* bare zinc-blende ZnS(110), surface Zn atom (bonded to 3 S, and to N of the adsorbate; 0.2 Å below the adsorbate-free surface's top heavy atom) beside intact adsorbed pyridine, coverage = 0.82/nm2: r2SCAN on r2SCAN+rVV10 geometries net Bader charge of the zinc atom in the ground state 1.00 e, Bader charge on Zn in the core-hole state, including the charge of the hole 1.50 e